DFT results

r2SCAN meta-GGA gives a (10-13)-oriented surface of zirconium molybdenum nitride ZrMoN2 [P6_3/mmc] a surface formation energy of 1.27 J/m^2. r2SCAN meta-GGA gives LiSr2O2Cl [R-3m] a G of 19 GPa and a Young modulus of 51 GPa. RPBE gives the D019 WCo3(0001) surface [P6_3/mmc] an E_ad of H using RPBE of -0.589 eV. r2SCAN meta-GGA gives the Mg-Ti-Ir compound Mg2TiIr3 [Cmmm] a bulk modulus of 186 GPa. r2SCAN+rVV10 predicts that Ir2VTe2 [Pbam] has a net magnetization of 0.00 μB/atom. r2SCAN meta-GGA predicts that Ni4GeSi3 [P2_1/m] has an elongation of the Wulff shape of 1.1, an equilibrium crystal shape (ECS) flatness of 1.07, an area-averaged γ of the equilibrium crystal shape (ECS) of 1.68 J/m^2, a formation energy of a 5 nm nanoparticle of -0.250 eV per atom and an ECS sphericity of 0.94. r2SCAN meta-GGA gives the Ag5Hg4P8Cl5(001) surface [C2/m] a surface formation energy of 0.38 J/m^2. r2SCAN meta-GGA predicts that a single barium impurity atom in Zr4CN3 [R-3m] has an enthalpy of solution of Ba substituting for Zr of 2.77 eV, a solution energy of Ba on the Zr site at saturation of 3.33 eV and a Ba_Zr defect relaxation volume ΔV_rel of 14.5 Å^3. r2SCAN meta-GGA gives Hf2CuN [P63/mmc] a ΔH_f of -0.91 eV per atom. r2SCAN meta-GGA predicts that the lanthanum aluminum silicide LaAlSi [I4_1md] has a ΔH_f of -0.74 eV per atom. r2SCAN+rVV10 gives the Zr-Au-In compound ZrAuIn [P-62m] a G of 45 GPa and a Young modulus of 122 GPa. r2SCAN meta-GGA gives the lanthanum iridium silicide LaIrSi3 [I4mm] a net magnetization of 0.00 μB/atom. HSE06 hybrid DFT gives Ca5Sb2Te2 [Cmce] a ΔH_f of -1.44 eV per atom. r2SCAN meta-GGA gives the (213) surface of Pd2CuIn [I4/mmm] a surface formation energy of 1.42 J/m^2. r2SCAN+rVV10 gives a (001)-oriented surface of silver indium aluminum selenide AgIn4AlSe8 [P2] a surface formation energy of 0.77 J/m^2. HSEsol gives Ca8Y7Bi8SnSe32 [C2/m] a calculated density of 5.57 g/cm3 and an energy relative to competing phases of 38 meV atom⁻¹. r2SCAN meta-GGA predicts that cubic In2Ge2O7 (gap: HSE06, wavelength: 589, thickness: 500) has a computed Kane energy at the minimum direct band gap of 0.00 eV. r2SCAN meta-GGA predicts that Be2PN3 [Cmc21] has a computed min. direct gap of 5.71 eV. r2SCAN meta-GGA predicts that the Mo-Rh-Pt compound MoRh16Pt7 [Cm] has a G of 139 GPa and a Young modulus of 358 GPa. HSE06 hybrid DFT gives CaGeN [R-3m] a computed min. direct gap of 0.14 eV and a computed band gap including spin-orbit coupling of 0.00 eV. r2SCAN meta-GGA gives a (110)-oriented surface of Ta-Al compound Ta3Al [Cmcm] an adsorption energy of intact H2O (r²SCAN) of -1.06 eV. r2SCANh predicts that Sr24W7SbO48 [P-1] has a volume of 14.3 Å3/atom. r2SCAN+rVV10 gives the sodium yttrium sulfide NaYS4 [P4/nbm] a ΔH_f of -1.41 eV per atom. r2SCAN meta-GGA predicts that the strontium gallium hydride SrGaH5 [Pnma] has a bulk modulus of 27 GPa. r2SCAN meta-GGA gives the (041) surface of LaPd3Pt2 [Cmmm] a vacuum work function of 4.07 eV. r2SCAN meta-GGA gives a (113)-oriented surface of niobium tungsten molybdenum boride NbW2MoB4 [Amm2] a surface formation energy of 3.16 J/m^2. r2SCAN meta-GGA predicts that the (01-18) surface of Ge5Te6 [R-3m] (remark: perhaps lowered by a distortion) has a surface formation energy of 0.17 J/m^2. r2SCAN+rVV10 gives the V-Zn-Ga compound VZnGa2 [P4/mmm] (no spin) a volume of 13.9 Å3/atom. G0W0 with spin-orbit coupling predicts that CaZnTi2O6 [R3] has a computed band gap E_g of 5.46 eV. HSE06 hybrid DFT gives Ga10Ge2O19 [P1] a computed min. direct gap of 3.81 eV. r2SCAN meta-GGA gives the Ir-Sn compound Ir7Sn [Fm-3m] a ΔH_f of 0.01 eV per atom. DD-RSH-CAM, as a correction to r2SCAN+rVV10 gives the (010) surface of Cu2CdSnSeS3 [Cm] (remark: a learned potential puts a cut that couldn't be used 0.26 J/m² lower) an IP (DD-RSH-CAM) of 6.53 eV and a depth of the DD-RSH-CAM conduction band minimum below the vacuum level of 4.93 eV.